Compound, Space group, System, Method, Result
Rh4Ru5, "I4/mmm, tetragonal", in the unit cell of Rh4Ni5, DFT (r2SCAN), density of electronic states g(E) within roughly 0.2 eV on either side of the Fermi level 0.816 states/eV per atom
Ag5Al3, "C2/m, monoclinic", -, DFT (r2SCAN), average volume per atom 16.5 A^3/atom
ordered Ba0.5Sr0.5GaH5, "Imm2, orthorhombic", -, DFT (PBEsol), directional harmonic mean hole mass ⟨1/m_h*⟩⁻¹ 0.533 m₀
Sc4SiGeO10, I-4m2, +1.5% shear strain between [110] and [001], RS-DDH, calculated bandgap 5.41 eV